Calculated properties

* gaseous Te(tBu)Cl⁺, doublet, cation of: (tert-butyl)chlorotellurium: ωB97X-D3(BJ) Hirshfeld charge on the Te atom 0.68 e, Hirshfeld charge on the tert-butyl ligand 0.28 e, Hirshfeld charge on the Cl atom 0.05 e, Hirshfeld spin population on the Te atom 0.82, Hirshfeld spin population on the tert-butyl ligand 0.05, Hirshfeld spin population on the Cl atom 0.13